Simulation summary

With HSE, we obtain for a defect pair of chlorine incorporated on the oxygen sublattice and fluorine incorporated on the oxygen sublattice in alpha-alumina (charge +1, spin 1/2, about C1 symmetry, nucleus: Al with 5 O at 1.80 to 2.20 Å, with the most spin) (remark: this charge is never the stable one; the isotropic part lacks core polarization) a ²⁷Al Fermi contact coupling A_iso of 641 MHz and a ²⁷Al dipolar hyperfine coupling b (A∥ = a_iso + 2b) of 25.9 MHz.

Calculations on a defect pair of hafnium incorporated on the aluminum sublattice and lithium incorporated on the aluminum sublattice in aluminum nitride (charge 0, spin 1/2, about C1 symmetry, nucleus: Al with 4 N at 1.87 to 1.89 Å, 1.89 Å from the atom with the most spin, the lower in isotropic coupling's size of 2 such) with r2SCAN on HSE06 geometries (remark: the isotropic part lacks core polarization) yield a ²⁷Al Fermi contact coupling A_iso of -27.6 MHz and a ²⁷Al dipolar hyperfine coupling b (A∥ = a_iso + 2b) of 0.87 MHz.